DFT results

## CGeSi2 (R3m), (11-20) slab, 5.3-Å-thick slab
PW91 results
E_vac − E_F: 4.9 eV

## Ga5InS2Se4 (Cm)
PBE+D3(BJ) results
formation energy per atom: -0.6 eV atom⁻¹

## BaMoO8Sr2Ti (R3m)
DFT-PBE results
remark: doubtful
directional harmonic mean hole mass ⟨1/m_h*⟩⁻¹: 1.567 m_0

## NiRu (R-3m), (10-10) slab, 4.5-Å-thick slab
DFT-PBEsol results
electronic density of states near the Fermi level (within about 0.2 eV): 1.921 states/eV per atom